Calculated properties

monoclinic strontium manganese nitride (SrMnN2) (P2_1/c) by DFT (r2SCAN) → N rms displacement from equilibrium along a, ⟨u_a²⟩^(1/2), at 298 K 0.120 Å, root mean square displacement (RMSD) of N along the crystallographic b axis at 298 K 0.107 Å, u_rms of N along c at 298 K 0.106 Å
orthorhombic Ba2Ta2TeO10 (Pbca) by DFT (r2SCAN) → Ba rms displacement from equilibrium along a, ⟨u_a²⟩^(1/2), at 298 K 0.098 Å, root mean square displacement (RMSD) of Ba along the crystallographic b axis at 298 K 0.085 Å, u_rms of Ba along c at 298 K 0.100 Å, Ta rms displacement from equilibrium along a, ⟨u_a²⟩^(1/2), at 298 K 0.059 Å, root mean square displacement (RMSD) of Ta along the crystallographic b axis at 298 K 0.072 Å, u_rms of Ta along c at 298 K 0.064 Å